formula, symmetry, theory, ΔHf [eV atom⁻¹]
tetragonal Li2Mn2OS2, I4/mmm, r2SCAN meta-GGA, -1.44
hexagonal Rb2KP, P6_3/mmc, HSE06 hybrid DFT, -0.20
orthorhombic ReCoNi2, Pmmn, r2SCAN meta-GGA, 0.06
orthorhombic ThMnNi4, Cmmm, r2SCAN meta-GGA, -0.37